DFT results

compound & case & theory & remark & ionization energy shift with respect to the bare film (referenced to the bulk band edge, average of both faces) [eV] \\
\hline
freestanding (010)-oriented ZrO$_{2}$ thin film 6 cation layers thick, cut from the ferroelectric orthorhombic Pca2_1 phase & polar axis along c, 1 HCl adsorbed on each surface per 27 Å² cell & r2SCAN+rVV10 & not checked against measurements; the bare film is only metastable; sensitive to the arrangement of H & 0.63 \\
freestanding (010)-oriented Hf$_{0.5}$Zr$_{0.5}$O$_{2}$ thin film 6 cation layers thick, cut from the ferroelectric orthorhombic Pca2_1 phase & P$_{s}$ along c, interleaved Hf and Zr atomic layers, double-sided NH$_{3}$ adsorption, 2 per side per 27 Å² cell & r2SCAN+rVV10 & not checked against measurements; the bare film is only metastable; sensitive to the arrangement of H & -3.20 \\
free-standing (100) slab of antipolar orthorhombic (Pbca) HfO$_{2}$ with 6 cation layers & indexed with a = 10.0 Å, b = 5.2 Å, c = 5.0 Å, 2 × (O → NH) per 26 Å² on each surface & r2SCAN+rVV10 & not checked against measurements; the bare film is only metastable; sensitive to the arrangement of H & -1.64 \\